Q: What does PBEsol give for the (100) surface of SrRu2GeAs [I4mm] (6.3 Å film)?
A: The surface energy σ is 1.7 J m-2.

Task: estimate the PBEsol result for the (101) surface of Nb5Cr4Fe [P4/mmm] (9.0 Å film) (remark: doubtful).
Answer: surface energy σ 3.1 J m-2

Q: What does HSE06 give for the (11-20) surface plane of ordered In0.2Ga0.8P0.8As0.2 [R3m] (thickness t = 3.9 Å)?
A: The surface energy σ is 0.6 J m-2.

Task: estimate the MACE-MPA-0 (machine-learned potential) result for the (10-10) surface plane of WV2B6 [P6/mmm] (thickness t = 4.5 Å).
Answer: surface energy σ 2.8 J m-2

Task: estimate the r2SCAN+SOC result for the (11-20) surface plane of GaZnTi [P-6m2] (thickness t = 4.2 Å).
Answer: surface energy σ 1.5 J m-2

Q: What does HSEsol give for the (110) surface plane of CsCl-type AlY (thickness t = 5.0 Å) (remark: doubtful: it includes the strain energy of another functional's geometry)?
A: The surface energy σ is 1.2 J m-2.

Task: estimate the r2SCAN+D4 result for the (110) surface plane of ordered CdS0.5Se0.5 [I-42d] (thickness t = 8.4 Å).
Answer: surface energy σ 0.5 J m-2

Q: What does PBEsol give for the (110) surface of WNi2Cu [P4/mmm] (7.5 Å film)?
A: The surface energy σ is 2.7 J m-2.

Q: What does HSE06 give for the (110) surface plane of LaMg4Ba3 [P4/mmm] (thickness t = 11.7 Å) (remark: doubtful: it includes the strain energy of another functional's geometry)?
A: The surface energy σ is 0.5 J m-2.

Task: estimate the HSE06 result for the (11-20) surface plane of α-Ga2O3 [R-3c] (thickness t = 5.0 Å).
Answer: surface energy σ 1.5 J m-2

Q: What does HISS give for the (100) surface plane of Ga2AgPt2 [P4/mbm] (thickness t = 11.1 Å) (remark: doubtful: it includes the strain energy of another functional's geometry)?
A: The surface energy σ is 1.7 J m-2.

Q: What does HSE06 give for the (10-10) surface plane of Nb6CN2 [P-31m] (thickness t = 13.8 Å) (remark: doubtful: it includes the strain energy of another functional's geometry)?
A: The surface energy σ is 2.9 J m-2.

Task: estimate the SevenNet-0 (machine-learned potential) result for the (11-20) surface plane of SnPb4S2Se3 [R-3m] (thickness t = 6.4 Å).
Answer: surface energy σ 0.4 J m-2

Q: What does r²SCAN give for the (0001) surface plane of Co3Hf2Sc2 [R-3m] (thickness t = 14.0 Å)?
A: The surface energy σ is 1.6 J m-2.

Task: estimate the r²SCAN result for the (100) surface plane of RhCs4O4 [I4/m] (thickness t = 12.9 Å) (remark: not the ground state).
Answer: surface energy σ 0.4 J m-2

Q: What does r²SCAN give for the (11-20) surface plane of Cu2AuLa [R3m] (thickness t = 6.4 Å)?
A: The surface energy σ is 1.1 J m-2.

Task: estimate the r2SCAN+rVV10 result for the (100) surface of Ba2CrO3F [P4/nmm] (3.9 Å film) (remark: doubtful: it includes the strain energy of another functional's geometry).
Answer: surface energy σ 1.0 J m-2

Task: estimate the PET-OMat-S (machine-learned potential) result for the (11-20) surface of LaZnAsN [R3m] (7.9 Å film).
Answer: surface energy σ 0.7 J m-2

Q: What does r2SCAN+D3(BJ) give for the (101) surface plane of Pd2NbZr3 [P4/mmm] (thickness t = 12.7 Å)?
A: The surface energy σ is 2.4 J m-2.

Q: What does PBEsol give for the (101) surface plane of SnGaMg4 [P4/mmm] (thickness t = 11.4 Å)?
A: The surface energy σ is 0.6 J m-2.

Task: estimate the PBEsol result for the (001) surface plane of anti-PbCl2-type Rb2Te (thickness t = 10.9 Å).
Answer: surface energy σ 0.2 J m-2

Task: estimate the HSE06 result for the (10-11) surface plane of Ni6Fe [R-3] (thickness t = 12.3 Å) (remark: doubtful: it includes the strain energy of another functional's geometry).
Answer: surface energy σ 1.9 J m-2

Q: What does r²SCAN give for the (100) surface plane of GaZn8Ag2 [C2/m] (thickness t = 20.1 Å)?
A: The surface energy σ is 1.1 J m-2.

Q: What does PBEsol give for the (100) surface of GaAl4AsSb4 [Imm2] (4.3 Å film)?
A: The surface energy σ is 0.5 J m-2.

Q: What does r²SCAN give for the (001) surface of Ti5WRu6 [Immm] (6.5 Å film)?
A: The surface energy σ is 2.6 J m-2.

Q: What does PET-OMAD-S (machine-learned potential) give for the (010) surface plane of RbC [Pnma] (thickness t = 11.7 Å)?
A: The surface energy σ is 0.3 J m-2.

Task: estimate the SCAN+rVV10 result for the (11-20) surface plane of ScLuY2O6 [P-6m2] (thickness t = 7.2 Å) (remark: doubtful: it includes the strain energy of another functional's geometry).
Answer: surface energy σ 1.5 J m-2

Task: estimate the r²SCAN result for the (10-10) surface of Ca4RhAu3 [R-3m] (7.2 Å film).
Answer: surface energy σ 0.8 J m-2

Q: What does HSE12s give for the (11-20) surface plane of ordered Sr0.5Ca0.5AuZn [P-3m1] (thickness t = 9.0 Å) (remark: doubtful: it includes the strain energy of another functional's geometry)?
A: The surface energy σ is 0.8 J m-2.

Task: estimate the HSE06 result for the (10-10) surface plane of ZrYP2 [R-3m] (thickness t = 8.8 Å) (remark: doubtful: it includes the strain energy of another functional's geometry).
Answer: surface energy σ 1.9 J m-2

Q: What does GAM give for the (11-20) surface plane of PdPt2Si4 [R-3m] (thickness t = 9.6 Å) (remark: doubtful: it includes the strain energy of another functional's geometry)?
A: The surface energy σ is 0.9 J m-2.

Task: estimate the r2SCAN+SOC result for the (10-10) surface plane of ZrPo [P63/mmc] (thickness t = 16.3 Å) (remark: doubtful: it includes the strain energy of another functional's geometry).
Answer: surface energy σ 0.5 J m-2